Formula & System & Method & Remark & ZPVE contribution to the reactant-complex energy (w.r.t. the infinitely separated molecule and glass) [eV] & ΔE$_{ZPE}$ at the TS (vs. free gas + empty glass) [eV] & Reaction-energy zero-point correction ΔZPE (free gas and pristine glass as reference) [eV] \\
\hline
Si$_{28}$B$_{6}$P$_{4}$O$_{75}$ model of BPSG with three B and two P for every 14 Si & reaction Si-O + H2S → Si-SH + H-O of one molecule with one Si-O bond, at one 1.61 Å bond picked as typical, with the attacked Si bonded to 4 O, and the leaving O to 2 Si at an angle of 150° to the bond & r2SCAN+rVV10 & the glass is a bond-switching model & 0.06 & 0.07 & 0.14 \\